{"formula": "wurtzite GaN alloyed with Be and Si at 16.7% and 16.7% of the cation sites, respectively", "case": "zero pressure, single Ga₃₂Be₈Si₈N₄₈ SQS realization, lowest switching path found with all atoms free to move independently, 48 f.u.", "xc": "r2SCAN+rVV10", "volume per cation site at the transition state [Å³]": 21.10, "ratio of lattice constants c/a at the transition state": 1.645, "calculated band gap (at the transition state) [eV]": 2.65}
{"formula": "ferroelectric orthorhombic hafnia", "case": "(Si_{Hf} + Zr_{Hf}) complex, charge -1, spin 1/2, about C1 symmetry, nucleus: Si with 3 O at 1.68 to 1.71 Å, part of the defect and with the most spin", "xc": "HSE06", "remark": "the electron may be partly the host's own; the isotropic part lacks core polarization", "weakest principal silicon-29 hyperfine coupling [MHz]": -1714, "²⁹Si hyperfine parameter A_2 (principal values ordered by magnitude) [MHz]": -1715, "largest-magnitude principal value of the ²⁹Si hyperfine tensor [MHz]": -1889}
{"formula": "(110) surface of NiF₂", "case": "reaction Ni(hfac)2* → Ni vacancy + Ni(hfac)2(g) at a top Ni atom (originally bonded to 5 F), simulation cell with a 1.20 nm² cross-section parallel to the surface", "xc": "r2SCAN+rVV10", "remark": "not checked against measurements; a structure isn't fully relaxed; another spin state is close in energy; crowded by its periodic images", "desorption energy of the volatile etch product [eV]": 4.27}
{"formula": "rhombohedral LAO", "case": "Pdᵢ center, atoms exchanged with reservoirs of the pure elements", "xc": "HSE06", "remark": "a lower state may be missing; a hybrid suits this metal reservoir poorly; not checked against measurements", "midgap formation energy [eV]": 6.52, "q minimizing the formation energy E_f(q) at E_F = E_g/2 above the VBM [e]": 1, "charge-state +2 formation energy (E_F at the VB maximum) [eV]": 1.05, "charge-state +1 formation energy (E_F at the VB maximum) [eV]": 3.78, "charge-state 0 formation energy (E_F at the VB maximum) [eV]": 7.27}
{"formula": "clean InN(0001) with a 2×2 In-adatom reconstruction", "case": "reaction NH3(g) → NH2* + H* (dissociative adsorption; NH2 goes to the In rest atom and H to the In adatom) at an adatom and the nearest rest atom (bare In and bare In), cell cross-section 1.30 nm² parallel to the surface", "xc": "transition-state theory on rev-vdW-DF2//r2SCAN+rVV10", "remark": "r2SCAN+rVV10 missed its lab check on barriers; its electronic state is in doubt; the path was followed in a higher electronic state", "log10 of the number of barrier crossings per second per free site from the gas at 1 Torr, 400 °C": 1.2, "log10 of the number of barrier crossings per second per free site from the gas at 1 Torr, 550 °C": 1.5, "log10 of the number of barrier crossings per second per free site from the gas at 1 Torr, 700 °C": 1.7}
{"formula": "(2×1)-reconstructed Si₀.₅Ge₀.₅(100) surface with every dimer atom capped by a single H", "case": "recoil ejection of Ge from the surface, out-of-plane outward kick to Ge, recoil energy 11.21 eV, surface bonds 3 Ge-Ge and 1 Ge-Si, 2.66 Å below the highest atom, 1.22 nm² cell, T 0 K, one MD run", "xc": "r2SCAN molecular dynamics", "displacement of Ge along the outward surface normal after 9.7 fs [Å]": 0.52, "displacement of Ge along the outward surface normal after 20.75 fs [Å]": 1.05, "displacement of Ge along the outward surface normal after 32.67 fs [Å]": 1.57, "displacement of Ge along the outward surface normal after 43.49 fs [Å]": 2.00, "displacement of Ge along the outward surface normal after 56.69 fs [Å]": 2.51, "displacement of Ge along the outward surface normal after 72.09 fs [Å]": 3.06}
{"formula": "amorphous In-Ga oxide (In:Ga = 3:1)", "case": "O atom (bonded to 4 In; 2.36 Å from the defect) at interstitial H (charge -1; as a hydroxyl; nearest metals Ga at 2.4 Å, In at 2.6 Å, In at 2.7 Å, In at 2.8 Å and In at 2.9 Å)", "xc": "HSE06 on r2SCAN geometries", "remark": "such values missed their lab check; a learned potential made the glass; metals trap two of the electrons, and in HSE06 such forms are almost never as stable as charge +1; includes a lasting rearrangement of the glass", "¹⁷O C_Q [MHz]": 2.61}
{"formula": "amorphous GeSe", "case": "reaction Ge-Ge + H2S → Ge-SH + H-Ge of one molecule with one Ge-Ge bond, at one 2.6 Å bond picked for a low transition state, with the attacked Ge bonded to 2 Se and 1 Ge, and the leaving Ge to 2 Se and 2 Ge at angles of 103°, 110° and 127° to the bond", "xc": "transition-state theory on r2SCAN+rVV10", "remark": "not checked against measurements; a learned potential made the glass; other bonds change too; may be several orders of magnitude too high; no tunnelling or back reaction", "log₁₀ of the elementary-step rate constant in s⁻¹ once the molecule has reached the bond, at 25 °C": 5.4}
{"formula": "bare rutile TiO2(110)", "case": "ordered monolayer of the thiol C11H24S (R-SH → RS* + H*, R = undecyl, H* on a surface anion)", "xc": "rev-vdW-DF2", "remark": "not checked against measurements; sensitive to the slab's thickness; a small difference, which magnifies errors; at one density or more, not every molecule is bonded to the surface; at one density or more, protons moved, so the layer isn't quite the equation's product", "energy change per molecule added on taking the packing density from 3.49 to 5.23 per nm² (negative if energy is released) [eV]": -1.2}
{"formula": "clean GaSb(110)", "case": "reaction Sb(CH3)3(g) → Sb(CH3)2* + CH3* (dissociative adsorption; Sb(CH3)2 goes to the Sb atom and CH3 to the Ga atom) at two bonded surface atoms (bare Ga and bare Sb), 1.58 nm² cell", "xc": "transition-state theory on r2SCAN+rVV10", "remark": "this method missed its lab check on barriers; a higher saddle may lie on the way", "log10 of the number of barrier crossings per second per free site from the gas at 1 Torr, 400 °C": -5.5, "log10 of the number of barrier crossings per second per free site from the gas at 1 Torr, 550 °C": -4.2, "log10 of the number of barrier crossings per second per free site from the gas at 1 Torr, 700 °C": -3.3, "log10 of the surface reaction rate constant in s⁻¹, starting from the adsorbed state, at 400 °C": -0.6, "log10 of the surface reaction rate constant in s⁻¹, starting from the adsorbed state, at 550 °C": 1.9, "log10 of the surface reaction rate constant in s⁻¹, starting from the adsorbed state, at 700 °C": 3.7}
{"formula": "amorphous gallium zinc oxide with an atomic Ga:Zn ratio of 2:1", "case": "O atom (bonded to 2 Ga and 1 Zn at 1.81 to 1.96 Å), melt-quench model no. 3, without defects", "xc": "LAK on r2SCAN geometries", "remark": "such values missed their lab check; a learned potential made the glass", "¹⁷O C_Q [MHz]": 4.49}
{"formula": "Si(111), with one OH on each top Si atom", "case": "ordered monolayer of the silanetriol C18H40O3Si (O-H* + R-Si(OH)3 → O-Si(OH)2R* + H2O, R = octadecyl), 3.91 molecules per nm², 2 per cell", "xc": "BEEF-vdW on rev-vdW-DF2 geometries", "remark": "this kind of calculation missed its lab check; such changes were mostly too negative; the silanes aren't cross-linked", "change in work function after coating, taken as the vacuum-level step with band bending neglected [eV]": 0.14}
{"formula": "O vacancy close to the Ge(001)/GeO₂ interface", "case": "0.6 Å into the amorphous GeO2 from interface 1, total charge 0, reaction: among the atoms of Ge-Ge + NH3, a step that breaks N-H and forms Ge-H", "xc": "RPBE", "remark": "one path at one site in one model; an end point may not be fully relaxed; the path dips below its start; not checked against measurements", "relative energy of the initial state (zero: separated neutral site and NH₃ gas molecule) [eV]": 0.26}
{"formula": "reaction AlCpCl2* → AlCpCl* + Cl* on Al-terminated Ni2Al3(10-11)", "xc": "optB88-vdW//rev-vdW-DF2", "remark": "the same calculation in rev-vdW-DF2 missed its lab check", "intrinsic activation energy of the surface step, from the adsorbed reactant [eV]": 0.35, "E_TS relative to the gas-phase reactant [eV]": -2.24}
{"formula": "bare Cu(111)", "case": "Mo atom (in F5Mo; bonded to 5 F, and to Cu of the surface) of the adsorbed product of the step MoF6 → MoF5* + F*, coverage 1.14 per nm²", "xc": "PBEsol ΔSCF on r2SCAN+rVV10 geometries", "remark": "not checked against measurements; may be in another magnetic state; the product may have lower forms; less sure for a transition metal in a compound", "E_B(Mo 3d5/2) + Φ(adsorbate-free surface) − E_B(Mo 3d5/2 of Mo bonded to 6 F in gas-phase MoF₆) [eV]": -8.71}
{"formula": "reaction NbF₅(OH₂)(g) + e⁻ → NbF₄(OH₂)⁺(g) + F⁻(g) + e⁻", "xc": "CCSD(T)//ωB97X-D3(BJ)", "remark": "not checked against measurements", "0 K thermochemical limit for the reaction [eV]": 9.40}
{"formula": "H-terminated Ge(110) (one H per surface Ge atom)", "case": "etch step (*Ge)(*GeH)2Ge• + CHF3(g) → (*Ge)(*GeH)2GeF + CHF2(g) (the dangling bond taking F from CHF3), computational cell spanning 1.36 nm² in the surface plane", "xc": "transition-state theory on RPBE//r2SCAN+rVV10", "remark": "r2SCAN+rVV10 missed its lab check on barriers; semilocal DFT tends to lower or remove radicals' barriers", "decadic logarithm of the barrier-crossing frequency per vacant site in s⁻¹ from the gas at 1 Torr and 25 °C": -20.4, "decadic logarithm of the barrier-crossing frequency per vacant site in s⁻¹ from the gas at 1 Torr and 250 °C": -10.3, "decadic logarithm of the barrier-crossing frequency per vacant site in s⁻¹ from the gas at 1 Torr and 600 °C": -4.6}
{"formula": "pristine rutile GeO₂(110) after substitution of 2 F for each of 2.8 O/nm²", "case": "simulation cell with a 1.07 nm² cross-section parallel to the surface", "xc": "RPBE//r2SCAN+rVV10", "remark": "sensitive to the slab's thickness", "vacuum level shift relative to the unmodified surface, referenced to the electrostatic potential deep in the slab [eV]": 0.73}
{"formula": "reaction Ti(CH3)2Cp2* → Ti(CH2)(CH3)Cp2* + H* on Si-terminated C54-TiSi2(111) precovered with 8.8 Si per nm²", "case": "1.82 nm² of surface per periodic cell", "xc": "optB88-vdW//rev-vdW-DF2", "remark": "the same calculation in rev-vdW-DF2 missed its lab check on clean surfaces' barriers; the search may have missed a lower arrangement of the layer; only an estimate, as no saddle converged", "E_TS relative to the gas-phase reactant [eV]": -0.17, "transition-state destabilization relative to the clean surface, both energies referenced to the gas (positive = less stable) [eV]": 0.01}
{"formula": "MgZn3Se4", "sg": "P-43m", "case": "interstitial W, an ordered alloy, in the growth that favours it most, with chemical potentials relative to the elements of 0 eV for W", "xc": "r2SCAN with HSE06 band edges", "remark": "a lower state may be missing; the defect may not keep this charge in a larger cell; not checked against measurements", "charge-state -2 formation energy (E_F at the VB maximum) [eV]": 11.73}
{"formula": "missing In atom near the interface of an Al₂O₃ film on In₀.₅Ga₀.₅As(110)", "case": "depth 7.0 Å in In₀.₅Ga₀.₅As from interface 2, the lower (110) In₀.₅Ga₀.₅As face in contact with Al₂O₃, bonded to 4 As", "xc": "r²SCAN", "remark": "one site in one model; a metastable level in HSE06; the same calculation in HSE06 missed its lab check", "E(0/-1) − E_V, with E_V of In₀.₅Ga₀.₅As [eV]": 0.05, "E(-1/-2) − E_V, with E_V of In₀.₅Ga₀.₅As [eV]": 0.11}
{"formula": "wurtzite AlN alloyed with Mg and Zr at 16.7% and 16.7% of the cation sites, respectively", "case": "biaxially strained (+1%) (0001) film, single Al₃₂Mg₈Zr₈N₄₈ SQS, coherent polarization reversal through the layered hexagonal phase", "xc": "r2SCAN+rVV10", "volume per cation site at the transition state [Å³]": 20.86, "ratio of lattice constants c/a at the transition state": 1.371, "calculated band gap (at the transition state) [eV]": 0.97}
{"formula": "TiN (titanium nitride)", "sg": "Fm-3m", "case": "stretched along [221], otherwise unconstrained", "xc": "r²SCAN", "remark": "past the first instability in r2SCAN", "lowest vibrational frequency of a small supercell strained 12.5% in tension (rigid translations removed, imaginary shown as negative) [THz]": -0.95}
{"formula": "wurtzite GaN", "sg": "P63mc", "case": "Mn on Ga's site next to a vacancy of Ga, charge -2, spin 3/2, about Cs symmetry, nucleus: Ga with 4 N at 1.92 to 1.96 Å, 3.17 Å from the atom with the most spin, mean of 2 alike", "xc": "HSE06", "remark": "may be spin-contaminated; the isotropic part lacks core polarization", "⁶⁹Ga isotropic hyperfine coupling [MHz]": 48.7, "⁶⁹Ga anisotropic hyperfine parameter b (A∥ = a + 2b) [MHz]": 2.23}
{"formula": "bare (0001)-oriented ruthenium surface", "case": "C atom (bonded to O and Co, and to 3 Ru of the surface) of intact adsorbed Co(CO)3(NO), areal coverage of 0.99 per square nanometer", "xc": "PBEsol ΔSCF on r2SCAN+rVV10 geometries", "remark": "its lab check passed, but had no case like this; partly dissociated, with a bond stretched by over 18%", "binding energy of the C 1s photoemission line (zero at the Fermi level, calibrated using one measured line) [eV]": 285.64}
{"formula": "elementary step RhCl(PF₃)₂* → Rh(PF₃)₂* + Cl* on Al-covered Rh(111) with 11.4 preadsorbed Al atoms per nm²", "case": "1.57 nm² of surface per periodic cell", "xc": "optB88-vdW//rev-vdW-DF2", "remark": "the same calculation in rev-vdW-DF2 missed its lab check on clean surfaces' barriers; the surface itself rearranges; counts from the reactant's rearranged layer; the top may be too high, as its layer is in a higher form than the reactant's; the search may have missed a lower arrangement of the layer", "E_TS relative to the gas-phase reactant [eV]": -4.53}
{"formula": "aqueous-phase rupture of the Si-H bond of the Si model SiH₂(SiH₃)-H by HF₂⁻ accompanied by NH₄⁺", "case": "associative reaction path, 1 M etchant as a preformed complex, 3 added explicit waters", "xc": "ωB97M-V/C-PCM//B3LYP-D4", "remark": "this method missed its lab check; the change with temperature is unreliable", "log10 of the per-bond transition state theory rate in s⁻¹ at 80 °C with 1 M preformed etchant complex": -0.1}
{"formula": "amorphous indium zinc oxide with an atomic In:Zn ratio of 5:1", "case": "In atom (bonded to 5 O; 3.28 Å from the defect) at interstitial H (charge -1; as H on metal; nearest metals In at 1.8 Å, In at 2.2 Å, In at 2.8 Å, In at 3.0 Å and In at 3.3 Å)", "xc": "r²SCAN", "remark": "such values missed their lab check, which had only other elements; a learned potential made the glass; the structure isn't a minimum in HSE06; usually not the lowest form at this charge", "¹¹⁵In quadrupolar coupling constant C_Q [MHz]": 212, "η_Q": 0.35}
{"formula": "the reaction Co(CO)3(NO)* → Co(CO)3* + NO* on Al/Co-terminated CoAl(110) precovered with 2.2 CH3CH(CH2)CH3 per nm²", "case": "0.91 nm² cell", "xc": "harmonic transition-state theory on rev-vdW-DF2", "remark": "this method missed its lab check on clean surfaces' barriers; an adsorbed state may be short-lived; it may split as it lands; the layer rearranges into a higher form than its reference, and a lower one may exist; the barrier may be far too high, as the top wasn't joined to the reactant; no saddle, as the path falls straight to the products; may be too fast, as any rise to the separated fragments isn't counted", "log10 of the forward rate constant in s⁻¹ at 200 °C": 7.9, "log10 of the forward rate constant in s⁻¹ at 300 °C": 8.6, "log10 of the forward rate constant in s⁻¹ at 400 °C": 9.1}
{"formula": "amorphous InGaZnO_x (In/Ga/Zn molar ratio 5/1/6)", "case": "Zn atom (with a share of the trapped electrons; neighbours O at 1.93, 2.02 and 2.14 Å; nearest metal Zn at 2.36 Å; 4.3 Å from the defect) at interstitial H (charge -1; as a hydroxyl; nearest metals Zn at 2.3 Å, In at 2.5 Å, Ga at 2.8 Å, In at 3.0 Å and Zn at 3.2 Å)", "xc": "r2SCAN ΔSCF", "remark": "not checked against measurements; a learned potential made the glass; it may ionize in a larger cell; metals trap two of the electrons, and in HSE06 such forms are almost never as stable as charge +1; includes a lasting rearrangement of the glass; without the cell's charged background, about 0.2 eV higher per unit of positive charge", "Zn 2p BE shift vs. mean Zn BE of the defect-free film [eV]": -0.20}
{"formula": "aqueous reaction S(O)2(OH)(OOH) + H16O2Si10 (SMILES O[Si]1(O)[SiH]2[SiH2][SiH]3[SiH2][SiH]([SiH2]2)[SiH2][SiH]1[SiH2]3) → H2SO4 + H16O3Si10 (SMILES O[Si]1(O)O[SiH]2[SiH2][SiH]3[SiH2][SiH]([SiH2]2)[SiH2][SiH]1[SiH2]3)", "case": "1 M in pure H2O, no dissociation, no explicit solvent waters", "xc": "ωB97M-V/C-PCM//B3LYP-D4", "remark": "checked against only a few measurements", "change in Gibbs energy on reaction at 25 °C [kJ mol⁻¹]": -538.1}
{"formula": "amorphous InGaZnO_x (In/Ga/Zn molar ratio 1/1/4)", "case": "O atom (bonded to 1 Ga and 3 Zn at 1.93 to 2.07 Å), melt-quench model no. 6, without defects", "xc": "LAK on r2SCAN geometries", "remark": "such values missed their lab check; a learned potential made the glass", "¹⁷O C_Q [MHz]": 1.57}